Calculated properties

crystal & space group & case & method & remark & result \\
\hline
Al2Sc & Fd-3m & free-standing 0.8 nm diameter [110] nanowire, 15 atoms per repeat, as Al10Sc5, 300 K, current along the wire & DFT (r2SCAN) & not checked against measurements; magnetic here, unlike the bulk, perhaps spuriously; very sensitive to the Fermi level & G$_{ball}$ 1.09 G₀; ballistic conductance per unit cross-sectional area 0.167 ×10¹⁵ S/m²; conductance per unit cross section relative to bulk in the ballistic limit 0.306; conductivity relative to bulk at the same constant relaxation time 0.209; ratio of majority-spin to total ballistic conductance 35 % \\
Mo3Al & Pm-3n & free-standing 0.44 nm diameter [110] nanowire, 7 atoms per repeat, as Al2Mo5, 300 K, current along the wire & PBEsol on rescaled r2SCAN geometries & not checked against measurements; functionals differ widely on its moments; very sensitive to the Fermi level & G$_{ball}$ (ΔE$_F$ = -0.2 eV) 0.794 G₀; G$_{ball}$ (ΔE$_F$ = -0.1 eV) 1.28 G₀; G$_{ball}$ (ΔE$_F$ = +0.1 eV) 0.937 G₀; G$_{ball}$ (ΔE$_F$ = +0.2 eV) 0.998 G₀ \\
cubic Nb (niobium) & Im$\bar{3}$m, cubic & free-standing wire, 0.46 nm across and running along [100],, 3 atoms per unit cell, T = 300 K, transport along the wire axis & DFT (r2SCAN) & not checked against measurements; magnetic here, unlike the bulk, perhaps spuriously; functionals differ widely on its moments; another spin state competes & G$_{ball}$ 2.45 G₀; ballistic conductance per unit cross-sectional area 1.15 ×10¹⁵ S/m²; conductance per unit cross section relative to bulk in the ballistic limit 0.600; conductivity relative to bulk at the same constant relaxation time 0.624; relative contribution of the higher-conductance spin channel to the ballistic conductance 61 % \\
hexagonal VSi$_2$ (vanadium disilicide) & P6$_2$22, hexagonal & free-standing wire, 1.17 nm across and running along [2$\bar{1}$$\bar{1}$0],, 39 atoms per unit cell, composition V$_{13}$Si$_{26}$, T = 300 K, transport along the wire axis & PBEsol on rescaled r2SCAN geometries & not checked against measurements; partly reconstructed from the ideal cut & G$_{ball}$ (ΔE$_F$ = -0.2 eV) 4.29 G₀; G$_{ball}$ (ΔE$_F$ = -0.1 eV) 4.16 G₀; G$_{ball}$ (ΔE$_F$ = +0.1 eV) 3.02 G₀; G$_{ball}$ (ΔE$_F$ = +0.2 eV) 3.38 G₀ \\
tetragonal TaP (tantalum phosphide) & I4$_1$md, tetragonal & free-standing wire, 1.7 nm across and running along [100],, 48 atoms per unit cell, composition Ta$_{24}$P$_{24}$, T = 300 K, transport along the wire axis & PBEsol on rescaled r2SCAN geometries & not checked against measurements; another spin state competes & G$_{ball}$ 6.39 G₀; ballistic conductance per unit cross-sectional area 0.220 ×10¹⁵ S/m²; conductance per unit cross section relative to bulk in the ballistic limit 4.32; conductivity relative to bulk at the same constant relaxation time 1.11; ratio of majority-spin to total ballistic conductance 53 % \\
tetragonal Os$_2$Al$_3$ & I4/mmm, tetragonal & free-standing wire, 1.06 nm across and running along [100],, 20 atoms per unit cell, composition Al$_{12}$Os$_8$, T = 300 K, transport along the wire axis & PBEsol on rescaled r2SCAN geometries & not checked against measurements; functionals differ widely on its moments & G$_{ball}$ (ΔE$_F$ = -0.2 eV) 8.04 G₀; G$_{ball}$ (ΔE$_F$ = -0.1 eV) 8.36 G₀; G$_{ball}$ (ΔE$_F$ = +0.1 eV) 8.73 G₀; G$_{ball}$ (ΔE$_F$ = +0.2 eV) 7.18 G₀ \\
cubic PtAl$_2$ (platinum dialuminide) & Fm$\bar{3}$m, cubic & free-standing wire, 1.46 nm across and running along [110],, 41 atoms per unit cell, composition Al$_{27}$Pt$_{14}$, T = 300 K, transport along the wire axis & DFT (r2SCAN) & not checked against measurements & G$_{ball}$ (ΔE$_F$ = -0.2 eV) 10.0 G₀; G$_{ball}$ (ΔE$_F$ = -0.1 eV) 9.54 G₀; G$_{ball}$ (ΔE$_F$ = +0.1 eV) 9.32 G₀; G$_{ball}$ (ΔE$_F$ = +0.2 eV) 10.6 G₀ \\
tetragonal Ru$_2$Al$_3$ & I4/mmm, tetragonal & free-standing wire, 0.63 nm across and running along [100],, 7 atoms per unit cell, composition Al$_4$Ru$_3$, T = 300 K, transport along the wire axis & PBEsol on rescaled r2SCAN geometries & not checked against measurements; its moments gain little, and may vanish with more k-points & G$_{ball}$ (ΔE$_F$ = -0.2 eV) 6.75 G₀; G$_{ball}$ (ΔE$_F$ = -0.1 eV) 5.28 G₀; G$_{ball}$ (ΔE$_F$ = +0.1 eV) 2.80 G₀; G$_{ball}$ (ΔE$_F$ = +0.2 eV) 2.98 G₀ \\